Computed values

slab model of the orthorhombic Pca21 HfO2 (001) surface (free-standing, 6 cation layers), polar axis c, 1×2 cell, with 2 × (OH⁻ added on the positive face and H⁺ added on the negative face), doped with 1 Mg for Hf and 1 O vacancy per 52 Å² cell, dopants in the outermost cation layer at the polarization's positive face | r2SCAN on r2SCAN+rVV10 geometries (remark: the same calculation in r2SCAN+rVV10 missed its lab check; the doped film is only metastable with the dopants in the middle) | segregation energy from the film's middle (negative if favorable) -0.536 eV per Mg